First-principles data

Compound, Space group, Case, Theory, Remark, Result
Ba1 Ga2 Pt2, "P21/c, #14", "structure optimized with r2SCAN, axes chosen so that a > c > b", PBEsol, -, "ρλ (constant λ, from direction-averaged σ) 29.5 ×10⁻¹⁶ Ω m²"
Ag2 Sr1, "Imma, #74", "r²SCAN geometry, a < b < c setting", PBEsol, -, "ρ₀λ product along a (constant mean free path approximation) 15.5 ×10⁻¹⁶ Ω m²; resistivity–mean free path product for transport along b, constant-λ approximation 22.5 ×10⁻¹⁶ Ω m²; ρ₀λ product along c (constant mean free path approximation) 18.0 ×10⁻¹⁶ Ω m²; ρλ (constant λ, from direction-averaged σ) 18.2 ×10⁻¹⁶ Ω m²"
B3 Co1 W3, "Cmcm, #63", "r²SCAN geometry, a < b < c setting", r2SCAN with spin–orbit coupling, -, "ρ₀λ product along a (constant mean free path approximation) 22.1 ×10⁻¹⁶ Ω m²; resistivity–mean free path product for transport along b, constant-λ approximation 30.0 ×10⁻¹⁶ Ω m²; ρ₀λ product along c (constant mean free path approximation) 19.0 ×10⁻¹⁶ Ω m²; ρλ (constant λ, from direction-averaged σ) 22.8 ×10⁻¹⁶ Ω m²"
Pd2 Ta1, "Immm, #71", -, RPBE, not checked against measurements, "ρ₀λ product along a (constant mean free path approximation) 7.44 ×10⁻¹⁶ Ω m²; resistivity–mean free path product for transport along b, constant-λ approximation 8.44 ×10⁻¹⁶ Ω m²; ρ₀λ product along c (constant mean free path approximation) 19.6 ×10⁻¹⁶ Ω m²; product of bulk resistivity and electron mean free path, averaged over current directions, with constant mean free path 9.87 ×10⁻¹⁶ Ω m²"
Ga1 Li2, "Cmcm, #63", "DFT-r2SCAN optimised structure, c_0 < a_0 < b_0", r²SCAN, -, "ρ₀λ product along a (constant mean free path approximation) 16.8 ×10⁻¹⁶ Ω m²; resistivity–mean free path product for transport along b, constant-λ approximation 21.0 ×10⁻¹⁶ Ω m²; ρ₀λ product along c (constant mean free path approximation) 11.8 ×10⁻¹⁶ Ω m²; ρλ (constant λ, from direction-averaged σ) 15.6 ×10⁻¹⁶ Ω m²"
NiAs-type PtBi, P63/mmc, r2SCAN structure, r²SCAN, -, "ρ₀λ product along a (constant mean free path approximation) 9.01 ×10⁻¹⁶ Ω m²; ρ₀λ product along c (constant mean free path approximation) 12.4 ×10⁻¹⁶ Ω m²; ρλ (constant λ, from direction-averaged σ) 9.92 ×10⁻¹⁶ Ω m²"
Heusler LiNi2Sn, -, r2SCAN-optimized geometry, LAK, the lattice has imaginary phonons at 295 K in one or more functionals, ρ₀λ product (constant mean free path approximation) 7.39 ×10⁻¹⁶ Ω m²
Au1 Cd3, "P63cm, #185", r2SCAN-optimized geometry, PBEsol, -, "ρ₀λ product along a (constant mean free path approximation) 14.5 ×10⁻¹⁶ Ω m²; ρ₀λ product along c (constant mean free path approximation) 18.7 ×10⁻¹⁶ Ω m²; ρλ (constant λ, from direction-averaged σ) 15.7 ×10⁻¹⁶ Ω m²"